Simulation summary

Within r2SCAN, half-Heusler IrMnSb is found to have a density of 10.72 g/cm³, an energy above competing phases of 32 meV/atom, a cohesive energy of 4.69 eV/atom and a states at Fermi level of 0.52 per eV per atom.
SnNa₂S₃ (C2/m, no. 12) was studied in HSE06, where its theoretical least direct gap equals 2.71 eV.